Within PBE0@PBE, BaCO3 (C2/m) is found to have a theoretical widest gap in the density of states around EF of 6.917 eV and a theoretical HOMO-LUMO gap of 6.917 eV.
Within r²SCAN+D3(BJ), SSb2Te2 (C2/m) (remark: doubtful: the average over energy may be far from the value at the Fermi level itself, and can even change the other way) is found to have a DOS within ~0.4 eV of EF of 0.031 states/eV per atom.
Within vdW-DF-cx, a 2D form of ordered Hf0.4Zr0.6S2 (C2/m) (1-layer) is found to have a theoretical lowest direct bandgap of 1.163 eV.
Zn substituting for Al in Sc3AlN (Pm-3m) (1 in 7) was studied in PBEsol, where its a equals 4.373 angstrom, its ⟨d⟩ from the doped site to its 12 NNs equals 3.081 angstrom and its volumetric strain based on volume per atom equals -0.171 %.
The (110) surface of zinc-blende FeN (F-43m) (7.5 Å film) was studied in r2SCAN, where its WF equals 5.11 eV.
a (1 0 0)-oriented TiAl3-type InPd3 surface (6.1 Å thick layer) was studied in PBE, where its WF equals 4.65 eV.
Within revPBE, a neutral Si vacancy (site 1 of 2) in HfZrSi2O8 (I-4m2) (36-atom cell) is found to have a cell spin magnetic moment of 4 μB and a largest local spin magnetic moment μ_spin of 0.802 μB.
Within PBE, a (10-11)-oriented T2-Al2C2Mg surface (5.2 Å thick layer) is found to have a surface energy σ of 1.43 J/m².